anatase TiO2(001) ALD starting surface with 4.7 terminal hydroxyls (OH) per nm², reaction O-Ti(OtBu)3* + H2O → O-Ti(OH)(OtBu)2* + tBuOH (co-reactant's ligand exchange; following O-H* + Ti(OtBu)4 → O-Ti(OtBu)3* + tBuOH; the grafted Ti is bonded to one O and one OH of the surface), 1.28 nm² supercell; ωB97M-V//r2SCAN+rVV10 (remark: r2SCAN+rVV10 missed its lab check on barriers); activation barrier (from the adsorbed state): 0.45 eV; transition-state energy (relative to the separated reactants): -0.14 eV; reverse barrier (from the adsorbed products): 0.07 eV
MoN (molybdenum mononitride) (space group Pnma), Fe on the N site (Fe_N), element-rich limits at μi = μi(pure element) or where a vacancy formation energy reaches zero, other compounds neglected; PBEsol on r2SCAN geometries (remark: not checked against measurements; the perfect host can distort, which makes this less sure); solution energy (Mo-rich, Fe from bulk Fe): 3.75 eV; solution energy (N-rich, Fe from bulk Fe): 4.82 eV
β-Si3N4(0001) with 6.0 NH2 and 6.0 NH per nm², reaction N-H* + InCp → N-In* + CpH (first ligand exchange), 1.50 nm² cell; HSE06-D3(BJ)//r2SCAN+rVV10 with a ωB97M-V cluster correction (remark: not checked against measurements); adsorption energy before reaction (negative if bound): -0.51 eV; reaction energy (from the separated reactants to the separated products): 0.77 eV; reaction energy (from the separated reactants to the adsorbed products, before desorption): 0.31 eV; desorption energy of the gaseous product: 0.46 eV
Nb4N3 (space group I4/mmm), Mn migration by the vacancy mechanism, on Nb's site, paired with a vacancy of Nb; RPBE on r2SCAN geometries; magnetic moment of Mn (at the transition state): 2.75 μB
zinc-blende GaP (space group F-43m), Si on Ga's site next to Te on P's site, charge +1, spin 1/2, about C3v symmetry, nucleus: Ga with 4 P at 2.36 to 2.37 Å, 7.74 Å from the atom with the most spin, mean of 6 alike; PBEsol on HSE06 geometries (remark: this charge is never the stable one); net spin on the atom (in its Voronoi cell): 0.004 electrons
monoclinic hafnia (space group P21/c), Y on the Hf site next to C on the O site (Y_Hf–C_O), charge +2, at a 3-fold site of O, C1 symmetry, local vibrational mode: the 2nd highest of 2, mainly a stretch of O-C; r²SCAN; share of the mode's kinetic energy (on the defect's C): 0.62; share of the mode's kinetic energy (on an O 1.43 Å from the defect's C): 0.28; share of the mode's kinetic energy (on an O 1.37 Å from the defect's C): 0.03
the gas-phase dissociative electron attachment e⁻ + La(NHMe)3 → La(NHMe)2 + NHMe⁻; r2SCAN-D4//ωB97X-D3(BJ) (remark: not checked against measurements); thermochemical threshold energy at 0 K: 3.21 eV
the reaction Si2Cl6* → SiCl2SiCl3* + Cl* on Mo/Si-terminated tetragonal MoSi2(110); rev-vdW-DF2 (remark: not checked against measurements); reaction energy (each species adsorbed separately): -0.89 eV